Computed values

| Formula | Space group | System | experiment | Functional | Remark | Result |
|---|---|---|---|---|---|---|
| PuCo3C | Pm-3m | - | - | PET-OMat-S (machine-learned potential) | - | isotropic shear modulus μ (Hill approximation) 39.44 GPa; Young's modulus (Voigt–Reuss–Hill average) 110.9 GPa; elastic constant C11 281.4 GPa; elastic constant C12 152.3 GPa; elastic constant C44 28.04 GPa; Poisson's ratio (Voigt–Reuss–Hill average) 0.405 |
| CdLi2SiTe4 | I-42m | - | - | PBEsol | - | isotropic shear modulus μ (Hill approximation) 10.12 GPa; Young's modulus (Voigt–Reuss–Hill average) 27.29 GPa; elastic constant C11 43.32 GPa; elastic constant C12 29.84 GPa; elastic constant C13 22.86 GPa |
| Ru4CoNi3 | Imm2 | - | - | PET-OMat-S (machine-learned potential) | - | isotropic shear modulus μ (Hill approximation) 108.7 GPa; Young's modulus (Voigt–Reuss–Hill average) 282.6 GPa; Poisson's ratio (Voigt–Reuss–Hill average) 0.300; polycrystalline longitudinal sound velocity 5.971 km/s; transverse wave speed cT in a polycrystalline solid 3.190 km/s; Debye temperature from elastic constants 458.1 K |
| Cr3W6Re2 | C2/m | - | - | PET-OMat-S (machine-learned potential) | - | isotropic shear modulus μ (Hill approximation) 123.0 GPa; Young's modulus (Voigt–Reuss–Hill average) 320.8 GPa; Poisson's ratio (Voigt–Reuss–Hill average) 0.304; polycrystalline longitudinal sound velocity 5.140 km/s; transverse wave speed cT in a polycrystalline solid 2.725 km/s; Debye temperature from elastic constants 368.7 K |
| Co2IrAl4 | R-3m | - | - | MACE-MPA-0 (machine-learned potential) | - | isotropic shear modulus μ (Hill approximation) 97.18 GPa; Young's modulus (Voigt–Reuss–Hill average) 243.2 GPa; elastic constant C11 303.6 GPa; elastic constant C12 102.1 GPa; elastic constant C13 88.50 GPa; elastic constant C33 303.3 GPa |
| Ti3SiC | Cmcm | - | - | SevenNet-l3i5 (machine-learned potential) | - | isotropic shear modulus μ (Hill approximation) 73.60 GPa; Young's modulus (Voigt–Reuss–Hill average) 191.8 GPa; Poisson's ratio (Voigt–Reuss–Hill average) 0.303; polycrystalline longitudinal sound velocity 7.616 km/s; transverse wave speed cT in a polycrystalline solid 4.052 km/s; Debye temperature from elastic constants 564.6 K |
| Ca2Pd3AgSn4 | P-4m2 | - | - | MACE-MPA-0 (machine-learned potential) | - | isotropic shear modulus μ (Hill approximation) 10.50 GPa; Young's modulus (Voigt–Reuss–Hill average) 29.90 GPa; elastic constant C11 82.91 GPa; elastic constant C12 46.07 GPa; elastic constant C13 64.80 GPa; elastic constant C33 84.36 GPa |
| A15 Nb3Sn | Pm-3n | - | Young's modulus 130 GPa (A15, polycrystal, 300 K, reacted layer, about 1-2 at.% Cu, slightly Sn-poor, vibrating reed), C11 253.8 GPa (single crystal, 300 K, 24.5 at.% Sn, ultrasonic), C12 112.4 GPa (single crystal, 300 K, 24.5 at.% Sn, ultrasonic), C44 40.8 GPa (A15) | PET-MAD-S 1.6 (machine-learned potential) | doubtful: the cell is unstable against strain in DFT | isotropic shear modulus μ (Hill approximation) 53.49 GPa; Young's modulus (Voigt–Reuss–Hill average) 141.9 GPa; elastic constant C11 221.5 GPa; elastic constant C12 94.16 GPa; elastic constant C44 47.61 GPa; Poisson's ratio (Voigt–Reuss–Hill average) 0.327 |
| Zn2Hg2STe3 | P3m1 | - | - | MACE-MPA-0+D3(BJ) (machine-learned potential) | - | isotropic shear modulus μ (Hill approximation) 14.45 GPa; Young's modulus (Voigt–Reuss–Hill average) 39.32 GPa; elastic constant C11 66.37 GPa; elastic constant C12 39.13 GPa; elastic constant C13 31.69 GPa; elastic constant C33 86.32 GPa |
| Si3CoPt4 | C2/m | - | - | PET-OMat-S (machine-learned potential) | - | isotropic shear modulus μ (Hill approximation) 55.02 GPa; Young's modulus (Voigt–Reuss–Hill average) 148.6 GPa; Poisson's ratio (Voigt–Reuss–Hill average) 0.350; polycrystalline longitudinal sound velocity 4.230 km/s; transverse wave speed cT in a polycrystalline solid 2.033 km/s; Debye temperature from elastic constants 279.7 K |
| V6SnPb | Pm-3 | lattice parameters set to V6AlSn values | - | SevenNet-0 (machine-learned potential) | - | isotropic shear modulus μ (Hill approximation) 43.98 GPa; Young's modulus (Voigt–Reuss–Hill average) 122.5 GPa; elastic constant C11 271.8 GPa; elastic constant C12 149.0 GPa; elastic constant C44 35.09 GPa; Poisson's ratio (Voigt–Reuss–Hill average) 0.393 |
| TiPtPb | F-43m | - | - | PET-OMAD-S (machine-learned potential) | - | isotropic shear modulus μ (Hill approximation) 44.33 GPa; Young's modulus (Voigt–Reuss–Hill average) 119.8 GPa; elastic constant C11 182.2 GPa; elastic constant C12 110.0 GPa; elastic constant C44 50.84 GPa; Poisson's ratio (Voigt–Reuss–Hill average) 0.351 |
| SiGe | Pnnm | lattice parameters set to SiSn values | - | r2SCAN | - | isotropic shear modulus μ (Hill approximation) 40.96 GPa; Young's modulus (Voigt–Reuss–Hill average) 73.62 GPa; polycrystalline longitudinal sound velocity 4.925 km/s; transverse wave speed cT in a polycrystalline solid 3.639 km/s; Debye temperature from elastic constants 388.7 K |
| Zr3VC2P2 | P-3m1 | - | - | PET-MAD-S 1.6 (machine-learned potential) | - | isotropic shear modulus μ (Hill approximation) 118.4 GPa; Young's modulus (Voigt–Reuss–Hill average) 288.7 GPa; elastic constant C11 287.3 GPa; elastic constant C12 94.12 GPa; elastic constant C13 109.4 GPa; elastic constant C33 348.6 GPa |
| SiBiSe3 | R-3 | - | - | PET-OMAD-S+D3(BJ) (machine-learned potential) | - | isotropic shear modulus μ (Hill approximation) 18.78 GPa; Young's modulus (Voigt–Reuss–Hill average) 48.66 GPa; elastic constant C11 89.79 GPa; elastic constant C12 40.63 GPa; elastic constant C13 26.03 GPa; elastic constant C33 37.02 GPa |
| Ti3VC2N2 | R-3m | - | - | PET-OMAD-S (machine-learned potential) | - | isotropic shear modulus μ (Hill approximation) 172.3 GPa; Young's modulus (Voigt–Reuss–Hill average) 427.3 GPa; elastic constant C11 493.1 GPa; elastic constant C12 148.3 GPa; elastic constant C13 180.6 GPa; elastic constant C33 460.2 GPa |
| Co2Ti3O8 | C2/m | - | - | SevenNet-l3i5 (machine-learned potential) | - | isotropic shear modulus μ (Hill approximation) 42.83 GPa; Young's modulus (Voigt–Reuss–Hill average) 116.0 GPa; Poisson's ratio (Voigt–Reuss–Hill average) 0.354; polycrystalline longitudinal sound velocity 6.566 km/s; transverse wave speed cT in a polycrystalline solid 3.123 km/s; Debye temperature from elastic constants 465.7 K |
| Cs2TiClBr5 | I4mm | on the lattice of Cs2HfClBr5 | - | r2SCAN | - | isotropic shear modulus μ (Hill approximation) 5.32 GPa; Young's modulus (Voigt–Reuss–Hill average) 13.31 GPa; elastic constant C11 16.18 GPa; elastic constant C12 3.76 GPa; elastic constant C13 6.46 GPa |
| SrZnBiH | P3m1 | - | - | PBEsol | - | isotropic shear modulus μ (Hill approximation) 29.32 GPa; Young's modulus (Voigt–Reuss–Hill average) 71.75 GPa; elastic constant C11 102.8 GPa; elastic constant C12 31.67 GPa; elastic constant C13 21.35 GPa |
| Rh2PbAs | Pmc21 | - | - | MACE-MPA-0 (machine-learned potential) | - | isotropic shear modulus μ (Hill approximation) 34.85 GPa; Young's modulus (Voigt–Reuss–Hill average) 93.72 GPa; Poisson's ratio (Voigt–Reuss–Hill average) 0.344; polycrystalline longitudinal sound velocity 3.697 km/s; transverse wave speed cT in a polycrystalline solid 1.801 km/s; Debye temperature from elastic constants 226.3 K |
| gamma-MnO2 | C2/m | - | - | MACE-MPA-0 (machine-learned potential) | not the ground state | isotropic shear modulus μ (Hill approximation) 62.00 GPa; Young's modulus (Voigt–Reuss–Hill average) 158.4 GPa; Poisson's ratio (Voigt–Reuss–Hill average) 0.277; polycrystalline longitudinal sound velocity 6.599 km/s; transverse wave speed cT in a polycrystalline solid 3.663 km/s; Debye temperature from elastic constants 556.2 K |
| RhSbS | Pmn21 | lattice parameters set to RhAsS values | - | PBEsol | - | isotropic shear modulus μ (Hill approximation) 77.86 GPa; Young's modulus (Voigt–Reuss–Hill average) 211.1 GPa; Poisson's ratio (Voigt–Reuss–Hill average) 0.356; polycrystalline longitudinal sound velocity 6.343 km/s; transverse wave speed cT in a polycrystalline solid 3.003 km/s; Debye temperature from elastic constants 395.5 K |
| ZrPd3 | Pm-3m | lattice parameters set to YPd3 values | - | rev-vdW-DF2 | doubtful: differences from other cells or methods may come from unequal k-meshes, smearings or other settings | isotropic shear modulus μ (Hill approximation) 64.38 GPa; Young's modulus (Voigt–Reuss–Hill average) 165.2 GPa; elastic constant C11 196.0 GPa; elastic constant C12 92.12 GPa; elastic constant C44 74.33 GPa |
| Mg2DyIn3 | Cmmm | - | - | MACE-MPA-0 (machine-learned potential) | - | isotropic shear modulus μ (Hill approximation) 26.73 GPa; Young's modulus (Voigt–Reuss–Hill average) 67.82 GPa; Poisson's ratio (Voigt–Reuss–Hill average) 0.268; polycrystalline longitudinal sound velocity 3.636 km/s; transverse wave speed cT in a polycrystalline solid 2.046 km/s; Debye temperature from elastic constants 234.7 K |
| MgIr8 | I4/mmm | - | - | GFN1-xTB (tight binding) | - | isotropic shear modulus μ (Hill approximation) 43.75 GPa; Young's modulus (Voigt–Reuss–Hill average) 118.9 GPa; elastic constant C11 197.2 GPa; elastic constant C12 126.4 GPa; elastic constant C13 89.88 GPa; elastic constant C33 259.5 GPa |
| HgZnSSe | R3m | - | - | LDA | - | isotropic shear modulus μ (Hill approximation) 21.26 GPa; Young's modulus (Voigt–Reuss–Hill average) 57.57 GPa; elastic constant C11 93.02 GPa; elastic constant C12 46.06 GPa; elastic constant C13 49.58 GPa; elastic constant C33 122.4 GPa |
| LiCrS2 | C2/m | - | - | PET-OMat-S (machine-learned potential) | - | isotropic shear modulus μ (Hill approximation) 37.35 GPa; Young's modulus (Voigt–Reuss–Hill average) 92.81 GPa; ω_max(Γ) of the simulation cell 349.2 cm^-1; Poisson's ratio (Voigt–Reuss–Hill average) 0.242; polycrystalline longitudinal sound velocity 5.839 km/s; transverse wave speed cT in a polycrystalline solid 3.404 km/s |
| Sb4MnSe8 | R-3m | - | - | PET-OMat-S (machine-learned potential) | - | isotropic shear modulus μ (Hill approximation) 19.13 GPa; Young's modulus (Voigt–Reuss–Hill average) 48.92 GPa; elastic constant C11 70.64 GPa; elastic constant C12 29.13 GPa; elastic constant C13 22.38 GPa; elastic constant C33 49.39 GPa |
| BaSnO3 | R-3 | - | BaSnO3 (Pm-3m): shear modulus 99.9 GPa (ceramic, 298 K, 95% dense); BaSnO3 (cubic, Pm-3m): Young's modulus 244 GPa (ceramic, 298 K, about 95% dense) | PBEsol | - | isotropic shear modulus μ (Hill approximation) 37.36 GPa; Young's modulus (Voigt–Reuss–Hill average) 99.75 GPa; elastic constant C11 187.3 GPa; elastic constant C12 103.3 GPa; elastic constant C13 60.43 GPa |
| FeIr6Cu | P4/mmm | - | - | PET-OMat-S (machine-learned potential) | - | isotropic shear modulus μ (Hill approximation) 131.2 GPa; Young's modulus (Voigt–Reuss–Hill average) 342.0 GPa; elastic constant C11 408.0 GPa; elastic constant C12 220.3 GPa; elastic constant C13 231.8 GPa; elastic constant C33 422.1 GPa |
| SbAsTe3 | C2/m | - | - | BEEF-vdW | - | isotropic shear modulus μ (Hill approximation) 14.23 GPa; Young's modulus (Voigt–Reuss–Hill average) 35.02 GPa; Poisson's ratio (Voigt–Reuss–Hill average) 0.231 |
| V2FeC2 | Cmc21 | - | - | SevenNet-l3i5 (machine-learned potential) | - | isotropic shear modulus μ (Hill approximation) 86.20 GPa; Young's modulus (Voigt–Reuss–Hill average) 230.3 GPa; Poisson's ratio (Voigt–Reuss–Hill average) 0.336; polycrystalline longitudinal sound velocity 7.338 km/s; transverse wave speed cT in a polycrystalline solid 3.649 km/s; Debye temperature from elastic constants 579.2 K |